Q: What does r²SCAN give for the Si-terminated fluorite CoSi2(111) / 3.3 N atoms per nm² / Si-terminated fluorite CoSi2(111) junction (listed from the bottom up, close-packed rows parallel, the two leads aligned) (remark: an idealized interface; a lower structure may exist)?
A: The Q$_{Bader}$/A of the N is -7.5 e/nm².

Q: What does r²SCAN give for N at 7 atoms per nm² sandwiched by MnP-type NiSi(010) on either side (stacking from bottom to top, close-packed rows parallel) (remark: an idealized interface)?
A: The Q$_{Bader}$/A of the N is -16.2 e/nm².

Task: estimate the r²SCAN result for the bcc W(110)/W(110) interface with 12.3 × 10¹⁴ N atoms/cm² between the two sides (stacking from bottom to top, close-packed rows parallel) (remark: an idealized interface).
Answer: Q$_{Bader}$/A of the N -18.7 e/nm²

Q: What does r²SCAN give for the hcp Ru(0001) / 7.1 N atoms per nm² / fcc Rh(111) junction (stacking listed from the bottom, up to 0.3% strain, close-packed rows aligned) (remark: an idealized interface)?
A: The Q$_{Bader}$/A of the N is -6.4 e/nm².